DFT results

- α-krypton(II) fluoride (I4/mmm), external pressure of 2 GPa: LDA calculated minimum direct band gap 3.197 eV
- GdAuOSe (P4/nmm): LDA largest local spin magnetic moment μ_spin 6.987 Bohr magnetons
- LaGdNi4Ga2 (P-6m2): HSE06 magnetic moment 0.92 μB/atom
- cubic double perovskite CdWSr2O6 (Fm-3m): r²SCAN electron band mass 2.13 m_e
- Y2MgCaO8 (Cm): SG4 average DOS within approximately ±0.4 eV of the Fermi level 0.770 states/eV per atom
- PdFe2Ti3 (P4/mmm), +3% biaxial strain parallel to (001): PBEsol mean atomic volume 13.6 Å3/atom
- MnCsC3N3 (Fm-3m): LDA (remark: doubtful: it includes the strain energy of another functional's geometry) formation energy -0.26 eV/atom
- BaSnAs (P21/m): PET-MAD-S 1.6 (machine-learned potential) lowest optical phonon frequency at Γ (imaginary shown as negative) 31.79 cm^-1
- LaCoGe (P4/nmm), -1.5% biaxial strain in the (001) plane: PBEsol+SOC magnetic moment 0.10 μB/atom
- 15R-SiC (R3m), +2.25% shear strain between [11-20] and [1-100]: HSE06 calculated minimum direct band gap 4.245 eV; vs experimental value: unstrained SiC (3C, F-43m): smallest direct gap = 6.0 eV (298 K)
- C3F6 (P-1): DD-r2SCANH calculated band gap 10.03 eV
- Pb2BiTaO6 (C2/m): MACE-MPA-0+D3(BJ) (machine-learned potential) mean atomic volume 15.2 Å3/atom